crystal	system	functional	remark	result
amorphous InGaZnO4 cooled from the melt at 270 K/ps	O atom (bonded to 2 In and 2 Ga; 3.14 Å from the defect) at interstitial H (charge -1; as a hydroxyl; nearest metals In at 2.6 Å, In at 2.7 Å, Ga at 2.8 Å, In at 2.8 Å and In at 3.0 Å)	LAK on r²SCAN geometries	such values missed their lab check; a learned potential made the glass; metals trap two of the electrons, and in HSE06 such forms are almost never as stable as charge +1; includes a lasting rearrangement of the glass	C_Q (e²qQ/h) of ¹⁷O 1.96 MHz
methylated a-SiO2 representing SiOCH, with surface densities of 2.8 nm⁻² for Si-CH3 and 1.4 nm⁻² for OH	reaction GeH4 → GeH3* + H* (with the H going to the surface's O, opening one of the surface's Si-O bonds), 1.45 nm² cell	rev-vdW-DF2//r²SCAN+rVV10	r2SCAN+rVV10 missed its lab check on barriers; a lower path may exist; one patch of a glass that a learned potential made; the slab may have a lower form	activation energy from the adsorbed state 2.68 eV; E_TS relative to the separated reactants 2.39 eV